DFT (r2SCAN) run on oxygen vacancy (V_O) close to the interface between amorphous La2O3 and amorphous SiO2, interface 1, depth 2.4 Å into a-La2O3, 3 lanthanum neighbors (remark: one site in one model; a lower structure may be missing; the same calculation in HSE06 missed its lab check) finished: U_eff = E(q+1) + E(q−1) − 2E(q) at q = +1 = 0.72 eV
optB88-vdW//rev-vdW-DF2 run on elementary step COOH* → CO2* + H* at the Al/Ru-terminated (110) surface of RuAl (remark: not checked against measurements) finished: reaction energy at infinite separation of the adsorbed species = -0.29 eV
rev-vdW-DF2 run on reaction SiH4* → SiH3* + H* on Si-terminated MnP-type RhSi(011) (axes b < a < c) precovered with 4.4 PF3 per nm², A = 1.58 nm² (remark: this method missed its lab check on clean surfaces' barriers; no saddle was found on the path; it binds differently on the clean surface) finished: change in energy of the proposed path's highest point on going from the clean to the covered surface, both measured from the gas = 0.09 eV
LAK ΔSCF on r2SCAN geometries run on amorphous In-Zn mixed oxide with a molar In-to-Zn ratio of 2:1, Zn atom (neighbours O at 1.96, 1.96 and 2.00 Å; H at 1.71 Å; nearest metal Zn at 3.05 Å; 1.71 Å from the defect) at an O vacancy holding two H (charge 0; as two H on metals; the missing O was bonded to 2 In and 2 Zn; nearest metals Zn at 2.1 Å, In at 2.3 Å, In at 2.5 Å, In at 3.0 Å and Zn at 3.3 Å) (remark: not checked against measurements; a learned potential made the glass; includes a lasting rearrangement of the glass) finished: ΔE_B(Zn 2p) with respect to the pristine-film Zn average = 0.16 eV
rev-vdW-DF2//r2SCAN+rVV10 run on H-covered InN(0001), reaction Zn(C2H5)2(g) + H* → ZnC2H5* + C2H6(g) (exchange with a surface group; the molecule's C atom bonds to the surface group's H atom, and the rest of the molecule stays on the surface) at a surface In atom, H on three top atoms in four, 1.30 nm² cell (remark: not checked against measurements) finished: reactant adsorption energy (negative if bound) = -0.89 eV, reaction energy from separated reactants to separated products = -1.42 eV
RPBE run on lone Cr adatom at a step of Ag(100) whose edge runs along a close-packed row finished: total-energy difference, adatom at the base of the step minus adatom on the terrace = -0.300 eV
harmonic transition-state theory on r2SCAN+rVV10//rev-vdW-DF2 run on splitting of surface-bound SiH2Cl2 into surface-bound SiH2Cl and Cl on the Ni/Si-terminated (111) face of NiSi already carrying 1.7 CH2CHCH2 adsorbates per square nanometer, A = 1.16 nm² (remark: the same calculation in rev-vdW-DF2 missed its lab check on clean surfaces' barriers; any barrier to entering the layer is left out; the saddle is mainly another motion than the bond's breaking) finished: log10 γ (reaction probability per gas-phase collision with the surface, no blocking by the layer, 300 °C) = -0.7
RPBE on r2SCAN geometries run on α-cristobalite SiO2(101) surface with 4.9 Cl atoms per nm², one impact of a neutral 25 eV Ar atom, at normal incidence onto a 0 K slab, aimed 0.1 Å from the highest Si, flight line 0.79 Å from Cl (height 1.9 Å above the top) and 0.10 Å from Si (at the top) (remark: not checked against measurements; one trajectory, not a mean) finished: energy of the relaxed post-impact slab and all outgoing species at rest, relative to the initial slab plus the isolated projectile = 5.28 eV
RPBE on rescaled r2SCAN geometries run on cubic Cu (No. 225), pair of substitutional Zr and Cl atoms on the Cu sublattice, 108-site supercell, 4.00 Å apart on lattice sites 3.57 Å apart, no shared host neighbours (remark: the same calculation in r2SCAN missed its lab check on indium's pairs in Cu and Ag) finished: binding energy (positive for attraction) = -0.126 eV
rev-vdW-DF2 run on reaction AlH(N(CH3)3)* → AlH* + N(CH3)3* on Al/Cu-terminated η2-CuAl(001) (axes b < c < a) finished: length of the breaking Al-N bond in the transition state = 3.16 Å, magnitude of the TS imaginary frequency with the slab atoms held fixed = 37 1/cm, Q_ads^TS (Bader, net) = -0.25 e, zero-point energy correction to the forward activation energy = -0.08 eV
one-shot HSE06 on r2SCAN+rVV10 orbitals and geometries run on free-standing (110)-cut membrane of rutile-structured GeO2 (P42/mnm) comprising 6 cationic layers, 2 × 1 lateral supercell, no passivation, Sc_Ge ×2 and V_O ×1 per 36 Å² cell, dopants in the mid-slab layers (remark: not checked against measurements) finished: solution energy (taking up bixbyite Sc2O3 and giving off rutile GeO2) = 1.396 eV per Sc
DFT (r2SCAN) run on cubic Sc2O3 (No. 206), migration of the Au interstitial, path: the lowest for long-range travel, charge +1 (remark: a rival form or path lies close; not checked against measurements) finished: pressure derivative of the migration barrier, dE_m/dP = 6.9 Å^3, dE_m/dε for in-plane biaxial strain, (001) plane (ε > 0 in tension, min. over orientations) = -120 meV/%, strain derivative of the migration barrier for biaxial strain in the (001) plane (tensile positive), maximum over orientations = -49 meV/%, min. dE_m/dε over orientations (uniaxial stress ∥ [110], tensile ε > 0) = -149 meV/%, largest (most positive) strain coefficient of the migration energy among orientations, under uniaxial tension along [110] = 79 meV/%
G0W0@ωB97X-D3(BJ)//ωB97X-D3(BJ) run on gaseous AlCl2(NSi2H6), name: dichloro(disilylamido)aluminium (remark: not checked against measurements) finished: ionization energy of occupied level 8, counted from the highest, degenerate levels grouped = 13.8 eV, ionization energy of occupied level 9, counted from the highest, degenerate levels grouped = 14.1 eV, ionization energy of occupied level 10, counted from the highest, degenerate levels grouped = 14.3 eV, ionization energy of occupied level 11, counted from the highest, degenerate levels grouped = 15.6 eV, ionization energy of occupied level 12, counted from the highest, degenerate levels grouped = 17.8 eV, ionization energy of occupied level 13, counted from the highest, degenerate levels grouped = 18.6 eV
HSE06-D3(BJ)//r2SCAN+rVV10 with a CCSD(T) cluster correction run on β-Si3N4(0001) with 6.0 × 10¹⁴ NH2/cm² and 6.0 × 10¹⁴ NH/cm², etch step (*N)2(*NH)SiF + HF(g) + MeOH(g) → (*N)2SiF2···*NH2 + CH3OH(g) (HF adding across the Si-N back bond (to *NH), with MeOH as the proton's relay), in-plane cell area of 1.50 nm² (remark: r2SCAN+rVV10 missed its lab check on barriers; a higher saddle may lie on the way) finished: reaction barrier measured from the adsorbed initial state = 1.63 eV, saddle-point energy relative to the separated-reactant asymptote = 0.21 eV, ΔE‡_rev (adsorbed products → TS) = 0.55 eV, overall energy barrier (largest increase from any state to a subsequent one, including desorption) = 1.69 eV
rev-vdW-DF2 run on bare Ta(110), ordered monolayer of the phosphonic acid C11H25O4P (R-PO(OH)2 → RPO3H* + ½ H2, R = 11-hydroxyundecyl), 4.35 molecules per nm², 1 per cell (remark: not checked against measurements) finished: per-molecule reaction energy ΔE_r (from the uncoated surface and gaseous reactant, ΔE_r < 0 favorable) = -3.98 eV, SAM formation energy per area vs the unfunctionalized surface and gas-phase precursor (favorable when negative) = -17.3 eV/nm², bare-substrate work function = 4.98 eV
DFT (r2SCAN) run on CdTe (F-43m) with N replacing 1.56% of the Te atoms (2.3×10²⁰ cm⁻³), periodic impurity array (q = 0), undoped r2SCAN+rVV10 latt. params., w/o SOC (remark: the same calculation in HSE06 missed its lab check) finished: calculated shift in band-gap energy when the undoped host is given as many holes, balanced by a uniform negative background charge = 0.007 eV, absorption-edge upshift ΔE (undoped host + jellium, same hole concentration p) = 0.168 eV, optical effective mass m*_opt of the dopant-free host with as many holes and a uniform neutralizing background = 0.601 mₑ, unscreened plasma energy E_p of the host crystal with the same hole density compensated by jellium instead of dopant ions = 0.720 eV